Simulation summary

With r²SCAN+rVV10, we obtain for GeC in P3m1 (-3% biaxial strain in the (0001) plane) an out-of-plane strain normal to (0001) of 0.354 %.
Calculations on NbPt3S8 in P-3m1 (+1.2% biaxial strain in the (0001) plane) with r²SCAN+D3(BJ) yield an out-of-plane strain normal to (0001) of -1.786 %.
With r2SCAN, we obtain for W2Si in P-31m (+2% biaxial strain in the (0001) plane) an out-of-plane strain normal to (0001) of -2.380 %.
With PBEsol, we obtain for CoPd5 in R32 (-2% biaxial strain in the (0001) plane) an out-of-plane strain normal to (0001) of 1.710 %.
Calculations on SrPd4O8 in R-3m (-1.5% biaxial strain in the (0001) plane) with r2SCAN yield an out-of-plane strain normal to (0001) of 1.588 %.
Calculations on InB7P6As2 in P3m1 (-1.6% biaxial strain in the (0001) plane) with r²SCAN+D3(BJ) yield an out-of-plane strain normal to (0001) of 0.238 %.
With HSE06, we obtain for MgZn5Se2Te4 in P3m1 (-1.2% biaxial strain in the (0001) plane) an out-of-plane strain normal to (0001) of 0.715 %.
With r2SCAN, we obtain for Ca2Ni6SnC in R-3m (+1.2% biaxial strain in the (0001) plane) an out-of-plane strain normal to (0001) of -1.182 %.
With PBEsol, we obtain for MnNi5 in P-62m (-1.5% biaxial strain in the (0001) plane) an out-of-plane strain normal to (0001) of 0.894 %.
With HSE06+D3, we obtain for CS14 in R-3m (-1.5% biaxial strain in the (0001) plane) an out-of-plane strain normal to (0001) of 1.009 %.
With r2SCAN, we obtain for Sn3Ge12Si in R3m (-0.8% biaxial strain in the (0001) plane) an out-of-plane strain normal to (0001) of 0.322 %.
With r2SCAN, we obtain for NiTiO3 in R32 (-1.5% biaxial strain in the (0001) plane) (remark: not the ground state) an out-of-plane strain normal to (0001) of 1.401 %.
With r²SCAN+rVV10, we obtain for Sc2SeTe2 in R3m (+1.2% biaxial strain in the (0001) plane) an out-of-plane strain normal to (0001) of -0.715 %.
With HSE06, we obtain for Na2Ta2Se3S in P3m1 (+2% biaxial strain in the (0001) plane) an out-of-plane strain normal to (0001) of -1.118 %.
With r2SCAN, we obtain for BaSrRh2O6 in P3m1 (+3.6% biaxial strain in the (0001) plane) an out-of-plane strain normal to (0001) of -0.400 %.
Calculations on Pd4CuIn5 in P3m1 (+2% biaxial strain in the (0001) plane) with r2SCAN yield an out-of-plane strain normal to (0001) of -2.630 %.
With PBEsol, we obtain for ZrSiC2 in P3m1 (-1% biaxial strain in the (0001) plane) an out-of-plane strain normal to (0001) of 0.606 %.
With r2SCAN, we obtain for Ba3Mg2Cu2Bi4 in P-3m1 (+1% biaxial strain in the (0001) plane) an out-of-plane strain normal to (0001) of -0.658 %.
With r²SCAN+D3(BJ), we obtain for HfTi2Te6 in P-31m (-1.2% biaxial strain in the (0001) plane) an out-of-plane strain normal to (0001) of 0.821 %.
Calculations on SiSn in P3m1 (-0.75% biaxial strain in the (0001) plane) with r2SCAN yield an out-of-plane strain normal to (0001) of 0.296 %.
Calculations on Cd5S4Se in R3m (+0.5% biaxial strain in the (0001) plane) with r2SCAN yield an out-of-plane strain normal to (0001) of -0.450 %.
Calculations on LiLuS2 in R-3m (-1.5% biaxial strain in the (0001) plane) with HSE06 yield an out-of-plane strain normal to (0001) of 0.779 %.
With r2SCAN, we obtain for rhombohedral LaCuO3 (+1% biaxial strain in the (0001) plane) an out-of-plane strain normal to (0001) of -0.828 %.
Calculations on CaMn2Sb2 in P-3m1 (+2% biaxial strain in the (0001) plane) with PBEsol (remark: not the ground state) yield an out-of-plane strain normal to (0001) of -2.221 %.
Calculations on In2Al4P3Sb3 in P3m1 (-1% biaxial strain in the (0001) plane) with r2SCAN yield an out-of-plane strain normal to (0001) of 0.514 %.
Calculations on Ga7As6Sb in R3m (+3% biaxial strain in the (0001) plane) with r2SCAN yield an out-of-plane strain normal to (0001) of -1.214 %.
Calculations on LuGaB2O6 in R-3 (-3% biaxial strain in the (0001) plane) with r2SCAN yield an out-of-plane strain normal to (0001) of 3.189 %.
With HSE06+D3, we obtain for TiSHCl in R3m (+0.8% biaxial strain in the (0001) plane) an out-of-plane strain normal to (0001) of -0.241 %.
Calculations on KRuO3 in R-3 (+1.5% biaxial strain in the (0001) plane) with r2SCAN yield an out-of-plane strain normal to (0001) of -0.962 %.
With r²SCAN+rVV10, we obtain for SiBi4Se7 in P-3m1 (-3% biaxial strain in the (0001) plane) an out-of-plane strain normal to (0001) of 2.974 %.
With r2SCAN, we obtain for YZnAl in P63/mmc (-2.4% biaxial strain in the (0001) plane) an out-of-plane strain normal to (0001) of 2.469 %.
Calculations on Cd5Hg2Te7 in R3m (+3% biaxial strain in the (0001) plane) with r2SCAN yield an out-of-plane strain normal to (0001) of -2.338 %.